Calculated properties

We ran DFT (PBEsol) on a (001)-oriented surface of δ′-dititanium nitride (6.6 Å thick film) and found that its mean distance to the nearest neighbour is 2.037 Å, its distance between the film's outermost nuclei is 4.640 Å and its shortest distance between two atoms is 1.982 Å.

When the (11-20) surface of LaYO3 (space group P3m1) (5.7 Å film) is calculated with DFT (PBEsol), the mean distance to the nearest neighbour is 2.198 Å, the distance between the film's outermost nuclei is 4.399 Å and the shortest distance between two atoms is 2.062 Å.

We ran DFT (PBEsol) on a (001)-oriented surface of WTiO4 (space group No. 14) (7.4 Å thick film) and found that its mean distance to the nearest neighbour is 1.888 Å, its distance between the film's outermost nuclei is 6.288 Å and its shortest distance between two atoms is 1.824 Å.

We ran DFT (PBEsol) on a (100)-oriented surface of ZrTiSi2 (space group No. 31) (5.6 Å thick film) and found that its mean distance to the nearest neighbour is 2.485 Å, its distance between the film's outermost nuclei is 3.886 Å and its shortest distance between two atoms is 2.383 Å.